First-principles data

A-type La2O3, defect pair of O-site F and an O monovacancy, charge -1, spin 1, on the O site with 6 La at a mean 2.73 Å and the O site with 4 La at a mean 2.39 Å, about Cs symmetry, nucleus: La with 7 O at 2.32 to 2.75 Å, 6.62 Å from the atom with the most spin, mean of 2 alike by HSE06 (remark: hardly checked against measurements for such a metal; the orbital term is left out, and may be large; the isotropic part lacks core polarization) => smallest-magnitude principal value of the ¹³⁹La hyperfine tensor 7.91 MHz, lanthanum-139 principal hyperfine constant A2 (second largest in magnitude) 8.31 MHz, eigenvalue of the ¹³⁹La hyperfine interaction tensor with the largest absolute value 8.41 MHz